At the RPBE level, RuAl (CsCl prototype), Σ3 (111)[11̄0] symmetric tilt grain boundary, Mo on Ru site (one solute atom per 0.62 nm²) (remark: not checked against measurements; may depend strongly on the coverage; the fracture surfaces are metastable) shows a ΔW_sep per solute atom (Rice-Wang), solute at the most stable site of either fracture surface, negative for embrittlement of -1.34 eV.
At the r²SCAN level, magnesium at the coincidence-lattice interface of iridium (111) with the titanium-terminated (111) face of TiN (one solute atom per 1.02 nm², matched at 16:13 surface cells, rotated by 13.9°, TiN strained by 0.8% and 0.8%) (remark: this method missed its lab check; an idealized interface, with no sites tried inside the TiN; the conductor would break within itself first) shows a Rice-Wang change in work of separation per solute atom, solute on the TiN fracture surface (negative if embrittling) of 0.71 eV and a change in Griffith work of interfacial separation due to the solute, per unit area, solute on the TiN free surface after cleavage of 0.11 J/m2.
At the GGA-PBEsol level, C at the Σ5 (210)[001] symmetric tilt grain boundary in fcc Au (one solute atom per 0.76 nm²) (remark: only its sign in r2SCAN was checked against measurements) shows a Rice-Wang change in cleavage work per impurity atom (negative when embrittling), impurity left in place on cleavage of -0.40 eV.
According to RPBE, P at the coincidence interface of Mo(110) with N-terminated WC-type TaN(0001) (one solute atom per 1.05 nm², matched at 15:14 surface cells, rotated by 0.4°, TaN strained by 1.4% and -0.7%) (remark: the same calculation in r2SCAN missed its lab check; an idealized interface, with no sites tried inside the TaN; the fracture surfaces are metastable) has a Rice-Wang change in work of separation per solute atom, solute on the TaN fracture surface (negative if embrittling) of -0.73 eV.